{"formula": "intermetallic Ni3Sn(100)", "sg": "Pmmn", "case": "6.3 Å film", "xc": "DFT (PBEsol)", "E_vac − EF [eV]": 4.9}
{"formula": "sodium vanadium oxide Na3VO4", "sg": "I-42m", "case": "(100) surface, 12.5 Å film", "xc": "DFT (PBEsol)", "electron affinity χ [eV]": 2.9}
{"formula": "beta-Ge3N4(0001)", "case": "7.8 Å film", "xc": "PET-OMAD-S+D3(BJ) (machine-learned potential)", "E_surf [J m-2]": 2.4}
{"formula": "FeB-type TiSi", "sg": "Pnma", "xc": "PET-MAD-S 1.6 (machine-learned potential)", "formation enthalpy [eV per atom]": -0.8, "experiment": "formation enthalpy = -0.85 eV/atom (orthorhombic)"}
{"formula": "ruthenium sulfide RuS2", "sg": "Pnnm", "case": "(001) surface, 14.4 Å film", "xc": "r2SCAN meta-GGA", "mean nearest-neighbour (NN) spacing [Å]": 2.239, "slab thickness between the outermost nuclei [Å]": 12.61, "minimum interatomic distance [Å]": 2.151}
{"formula": "manganese selenide MnSe", "sg": "R-3m", "case": "neutral manganese-on-selenium antisite (Mn_Se), 28-atom cell, Se-rich", "xc": "TPSS", "remark": "doubtful: it includes the strain energy of another functional's geometry", "defect formation energy [eV]": 4.9}
{"formula": "GeSi3", "sg": "P2/m", "case": "Al substituting for Si (next to 1 Ge and 3 Si), 1 in 24", "xc": "PET-OMAD-S (machine-learned potential)", "substitution energy [eV]": 0.5}
{"formula": "TaWS2Te2", "sg": "Cm", "xc": "DFT-LDA", "near-Fermi-level density of states (DOS, window half-width ≈ 0.2 eV) [states/eV per atom]": 0.667}
{"formula": "Re2SiGe(100)", "sg": "P21", "case": "14.6 Å film", "xc": "DFT (PBEsol)", "E_vac − EF [eV]": 4.6}
{"formula": "Pt4S2Se3Te3", "sg": "P3m1", "case": "arsenic at the tellurium position (As_Te) (site 2 of 3), 1 in 9", "xc": "PBE+D3(BJ)", "near-Fermi-level density of states (DOS, window half-width ≈ 0.4 eV) [states/eV per atom]": 0.299}
{"formula": "HfZr5N6", "sg": "P-1", "case": "Ti substituting for Zr (site 2 of 3), 1 in 10", "xc": "DFT (PBE)", "remark": "doubtful: it includes the strain energy of another functional's geometry", "substitution energy [eV]": 0.4}
{"formula": "Sn3Ge3Si4", "sg": "R3m", "xc": "DFT (PBEsol)", "a [Å]": 4.129, "lattice parameter c [Å]": 50.63}
{"formula": "Hf2IrPtSi2", "sg": "Pmc21", "case": "neutral Si-on-Ir antisite, 24-atom cell, from the pure elements", "xc": "DFT (PBEsol)", "defect formation energy [eV]": 1.8}
{"formula": "GaAl2N2As", "sg": "I-4m2", "case": "(100) surface, 10.1 Å film", "xc": "DFT-LDA", "near-Fermi-level density of states (DOS, window half-width ≈ 0.2 eV) [states/eV per atom]": 0.117}
{"formula": "In3Ga3AsSb5", "sg": "Cm", "xc": "r2SCAN meta-GGA", "crystallographic density Dx [g/cm³]": 5.551, "mean nearest-neighbour (NN) spacing [Å]": 2.648, "a [Å]": 19.35, "unit-cell edge length b [Å]": 4.436, "lattice parameter c [Å]": 8.861, "interaxial angle β in the conventional cell [degrees]": 103.2}
{"formula": "ST12 Ge", "case": "neutral fluorine in an interstitial position (F_i), 24-atom cell", "xc": "r2SCAN meta-GGA", "computed widest DOS gap near the Fermi level EF [eV]": 0.474, "computed highest occupied to lowest unoccupied eigenvalue gap [eV]": 0.000}